{"compound": "rhombohedral AlSc3Mg2O8", "space_group": "R-3m", "method": "DFT-HSE06", "remark": "doubtful: it includes the strain energy of another functional's geometry", "mixing enthalpy with respect to Fd-3m MgAl2O4 and Fd-3m MgSc2O4 [meV per atom]": 40.99}
{"compound": "tetragonal CaSrO2", "space_group": "I4_1/amd", "system": "-3% strain applied along the [110] axis", "method": "DFT-HSE06", "theoretical smallest direct gap [eV]": 4.979}
{"compound": "tetragonal Ga3AgBa", "space_group": "I4mm", "system": "under biaxial strain of +2.4% in the (001) plane", "method": "DFT-PBEsol", "remark": "without LO-TO splitting", "maximum zone-center phonon frequency (no LO-TO splitting) [1/cm]": 168}
{"compound": "rhombohedral Ir3CoNb2", "space_group": "R-3m", "method": "SevenNet-0 (machine-learned potential)", "remark": "without LO-TO splitting", "maximum zone-center phonon frequency (no LO-TO splitting) [1/cm]": 298}
{"compound": "Sc3NiCu2", "space_group": "Cmmm", "system": "at 8 GPa", "method": "CHGNet 0.3.0 (machine-learned potential)", "wavenumber of the lowest-lying optical phonon at the Brillouin zone centre (negative if imaginary) [1/cm]": 36.99}
{"compound": "trigonal Zn7HgTe8", "space_group": "P3m1", "method": "DFT-PBEsol", "Debye temperature derived from elastic moduli [K]": 207.8}
{"compound": "RhIn2", "space_group": "Cmc21", "method": "MS-B86bl", "remark": "doubtful: it includes the strain energy of another functional's geometry", "formation energy [eV/atom]": -0.30}
{"compound": "trigonal Mo3S2Se4", "space_group": "P-3m1", "method": "r²SCAN+rVV10", "mean atomic volume [A^3/atom]": 19.6}
{"compound": "orthorhombic PbSnSi2O8", "space_group": "Cmmm", "method": "DFT (LDA)", "reciprocal of the direction-averaged inverse hole effective mass [m₀]": 1.427}
{"compound": "tetragonal ZnPdF4", "space_group": "I-4", "method": "PBEsol+DMFT", "remark": "doubtful: the run may have ended in a false, metastable or unconverged electronic or spin state", "largest persistent d-electron local moment in the paramagnet [Bohr magnetons]": 1.841, "maximum equal-time d-shell moment [Bohr magnetons]": 1.882}
{"compound": "cubic Mo5Ta3", "space_group": "Im-3m", "method": "vdW-DF3-opt1", "remark": "doubtful: it includes the strain energy of another functional's geometry", "formation energy [eV/atom]": -0.16}
{"compound": "orthorhombic MgBaN12", "space_group": "F222", "method": "DFT-HSE06", "highest phonon frequency at q = 0 for the cell used in the calculation [1/cm]": 2211}